First-principles data

rhombohedral BaCoSe2O8 (R-3)
functional: DD-RSH-CAM
calculated widest gap in the density of states around EF: 6.616 eV
calculated energy gap between occupied and unoccupied states: 6.616 eV
largest single-site spin moment (m_max): 2.811 μB

orthorhombic TlGaO2 (Ima2)
functional: DD-RSH-CAM+SOC
calculated widest gap in the density of states around EF: 3.551 eV
calculated energy gap between occupied and unoccupied states: 3.551 eV